Simulation summary

compound	space group	system	theory	result
IrSn₂	I4/mcm	-	r2SCAN+rVV10	density of electronic states g(E) within roughly 0.2 eV on either side of the Fermi level 0.327 states/eV per atom
CdZn₃Se₃Te	P3m1	+0.75% uniaxial strain along [11-20]	PBEsol	lowest zone-center optical phonon frequency (negative if imaginary) 26.71 cm⁻¹